| Compound | Symmetry | Method | Remark | E − E(P63mc) [meV/atom] |
|---|---|---|---|---|
| BrInSe | P3m1 | PET-OMat-S+D3(BJ) (machine-learned potential) | - | 0.04 |
| 3C-CSi | - | TPSS | doubtful: it includes the strain energy of another functional's geometry | 0.53 |
| AgGaNiSc | P3̄m1 | revTPSS | doubtful: it includes the strain energy of another functional's geometry | 7.63 |